DFT results

film of HfO2 on SiO2-covered Si(001), O atom (bonded to 3 Hf at 2.04 to 2.18 Å; 2.2 Å from the defect's centre; 2.9 Å into the amorphous HfO2 from the SiO2/HfO2 interface nearest the channel's upper face) at an O vacancy (charge +2; 1.1 Å into the amorphous HfO2 from the SiO2/HfO2 interface nearest the channel's upper face) in a stack
functional: r²SCAN ΔSCF on HSE06 geometries
remark: atoms' shifts narrowly missed their lab check; one small model of the interface; includes a wider rearrangement of the stack; a final state kept from drawing electrons into an empty level
O 1s CLS vs. the same atom with the defect absent: 0.76 eV